[DFT (PBEsol)] BaCoF4 in Cmc21, +0.5% biaxial strain in the (001) plane: maximum site-projected spin moment = 2.678 μB, strain energy Es = 0.079 meV atom⁻¹, half-trace of the in-plane stress tensor (compression negative) = 0.416 GPa; vs measured: unstrained BaCoF4 (Cmc21): ordered moment = 3.4 μB (for Co, 4.7 K)